Calculated properties

formula & space group & functional & remark & result \\
\hline
Li2H6S3O & Cm & r2SCAN+D3(BJ) & - & highest zone-centre vibration of the computed cell 3804 cm⁻¹ \\
Ca2 Pb1 Te3 & Immm & LDA & - & highest zone-centre vibration of the computed cell 201.4 cm⁻¹ \\
C2BiSbO6 & R3m & MACE-MPA-0+D3(BJ) (machine-learned potential) & - & highest zone-centre vibration of the computed cell 1465 cm⁻¹ \\
H1 I1 Pb1 S1 & C2/m & LDA & - & highest zone-centre vibration of the computed cell 2458 cm⁻¹ \\
In2 Pd1 & Fm$\bar{3}$m & r2SCAN & - & highest zone-centre vibration of the computed cell 167.9 cm⁻¹; Poisson's ratio (Hill average) 0.370; longitudinal speed of sound in a polycrystal 3.812 km/s; transverse speed of sound in a polycrystal 1.730 km/s; elastic Debye temperature 207.5 K \\
Cs1 I3 & R$\bar{3}$m & PBEsol & - & highest zone-centre vibration of the computed cell 147.9 cm⁻¹ \\
Co2 Ru1 V1 & P4/mmm & SevenNet-l3i5 (machine-learned potential) & - & highest zone-centre vibration of the computed cell 298.4 cm⁻¹ \\
Cd3 Mg1 S1 Se1 Te2 & Pm & PBEsol+D3 & - & highest zone-centre vibration of the computed cell 356.4 cm⁻¹ \\
Sr2GeO4 & I4/mmm & r2SCAN & - & highest zone-centre vibration of the computed cell 756.6 cm⁻¹ \\
HfZr4Au & P4/mmm & SevenNet-0 (machine-learned potential) & doubtful: it relaxed to a cell whose proportions differ from the given one's by over 8% & highest zone-centre vibration of the computed cell 163.7 cm⁻¹ \\
Sr2AlFeO6 & Fm-3m & r2SCAN & not the ground state & highest zone-centre vibration of the computed cell 768.5 cm⁻¹; largest spin moment on one atom 2.391 μB; density of states within about 0.4 eV of the Fermi level 0.134 states/eV per atom; spin polarisation near the Fermi level -46.16 % \\
CrRu3 & Pm-3m & r2SCAN & doubtful: the cells may be in different spin or electronic states, so their differences needn't come from the stated change & highest zone-centre vibration of the computed cell 257.0 cm⁻¹ \\
Cd1 Ti2 & C2/m & HSEsol & - & highest zone-centre vibration of the computed cell 329.4 cm⁻¹ \\
S2 Sb2 Te1 & C2/m & HSE06+D3(BJ) & - & highest zone-centre vibration of the computed cell 279.5 cm⁻¹ \\
Cs1 Rh1 S2 & Immm & r2SCAN & - & highest zone-centre vibration of the computed cell 413.3 cm⁻¹ \\
Bi1 Cs1 F6 K1 Rb1 & R3 & r2SCAN+D3(BJ)-ATM & - & highest zone-centre vibration of the computed cell 448.0 cm⁻¹ \\
ordered Mo$_{0.5}$W$_{0.5}$O$_3$ & Cmm2 & PBE0 & - & highest zone-centre vibration of the computed cell 1068 cm⁻¹ \\
Au1 O3 V1 & R$\bar{3}$ & MACE-MPA-0 (machine-learned potential) & - & highest zone-centre vibration of the computed cell 701.1 cm⁻¹ \\
Cs3 Fr1 H4 Pt2 & Amm2 & PBEsol & - & highest zone-centre vibration of the computed cell 1976 cm⁻¹; energy of mixing from Fr2PtH2 and Cs2PtH2 in the I4/mmm structure 0.444 meV/atom \\
ordered Mo$_{0.5}$W$_{1.5}$Nb & P4/mmm & PET-MAD-S 1.6 (machine-learned potential) & - & highest zone-centre vibration of the computed cell 223.4 cm⁻¹ \\
Ga1 Pt3 & R$\bar{3}$m & PET-OMat-S (machine-learned potential) & - & highest zone-centre vibration of the computed cell 192.6 cm⁻¹ \\
Cd2 Ge1 Si1 Sr1 & Fmm2 & PET-OMAD-S (machine-learned potential) & - & highest zone-centre vibration of the computed cell 328.1 cm⁻¹ \\
Ta2P2TeSe & C2 & PET-MAD-S 1.6 (machine-learned potential) & - & highest zone-centre vibration of the computed cell 355.6 cm⁻¹; energy of mixing from TaPSe and TaPTe in the Immm structure 24.73 meV/atom \\
Al1 Ga2 P2 Sb1 & Cm & HSE06 & - & highest zone-centre vibration of the computed cell 432.1 cm⁻¹ \\